Calculated properties

Within transition-state theory on HSE06-D3(BJ)//r2SCAN+rVV10, the reaction O-[C3H9Si]* + MoOF4 → O-MoOF3* + [C3H9Si]F at a full inhibitor layer of (dimethylamino)trimethylsilane (bound by SiMe3(NMe2) + H* → SiC3H9* + C2H7N; 2.8 per nm²) on amorphous SiO2 with 4.1×10¹⁴ OH/cm² (A = 1.45 nm², P = 10 Pa) (remark: not checked against measurements; an unconfirmed saddle; one patch of a glass that a learned potential made; the separated products may be too high; the slab has a lower form; with estimated vibrations) is found to have a log10 of the net rate per site in s⁻¹ at 250 °C, for this reaction in the absence of competing ones of -8.5, a log10 of the net rate per site in s⁻¹ at 400 °C, for this reaction in the absence of competing ones of -6.8 and a log10 of the net rate per site in s⁻¹ at 550 °C, for this reaction in the absence of competing ones of -5.7.
The reaction N-[C2H6ClSi]* + Ru(EtCp)2 → N-Ru(EtCp)* + [C2H6ClSi]EtCp (Ru(EtCp)2 = bis(ethylcyclopentadienyl)ruthenium) at a full inhibitor layer of dichlorodimethylsilane (bound by SiMe2Cl2 + H* → SiC2H6Cl* + HCl; 2.6 per nm²) on amorphous Si3N4 surface with 4.3 NH2 nm⁻² and 4.3 NH nm⁻² (A = 1.16 nm², P = 10 Pa) was studied in transition-state theory on HSE06-D3(BJ)//r2SCAN+rVV10 (remark: not checked against measurements; from a constrained structure, not a true saddle; its edge-sharing tetrahedra may be unusually reactive; one patch of a glass that a learned potential made; the final products' energy is unknown; the slab has a lower form; with estimated vibrations), where its log10 of the net rate per site in s⁻¹ at 150 °C, for this reaction in the absence of competing ones equals -67.3, its log10 of the net rate per site in s⁻¹ at 250 °C, for this reaction in the absence of competing ones equals -54.7 and its log10 of the net rate per site in s⁻¹ at 350 °C, for this reaction in the absence of competing ones equals -46.1.